First-principles data

crystal & system & method & remark & result \\
\hline
the reaction Ir(C2H4)2Cp(g) + 16/5 N2H4(g) → Ir(s) + 32/5 HCN(g) + 9/2 H2(g) + 13/5 CH4(g) & - & r²SCAN+rVV10//rev-vdW-DF2 & this method missed its lab check, putting depositions too far uphill & electronic reaction energy 4.45 eV; reaction free energy with each gas at 1 bar (200 °C) -3.51 eV; reaction free energy with each gas at 1 bar (300 °C) -4.84 eV; reaction free energy with each gas at 1 bar (400 °C) -6.18 eV \\
gaseous Ru(allyl)Br & name: (allyl)bromoruthenium & G0W0@ωB97X-D3(BJ)//ωB97X-D3(BJ) & not checked against measurements & binding energy of occupied level 1 (counted from the highest, with levels of like energy grouped) 8.3 eV; binding energy of occupied level 2 (counted from the highest, with levels of like energy grouped) 8.8 eV; binding energy of occupied level 3 (counted from the highest, with levels of like energy grouped) 8.8 eV; binding energy of occupied level 4 (counted from the highest, with levels of like energy grouped) 8.9 eV; binding energy of occupied level 5 (counted from the highest, with levels of like energy grouped) 9.5 eV; binding energy of occupied level 6 (counted from the highest, with levels of like energy grouped) 9.7 eV \\